Cs2IrCl4Br2 (space group I4/mmm, tetragonal) was studied in DFT (PBEsol), where its E_form equals -1.2 eV/atom.
InAl4As4Sb (space group Imm2, orthorhombic) was studied in r2SCAN meta-GGA, where its mean atomic volume equals 25 Å³ per atom.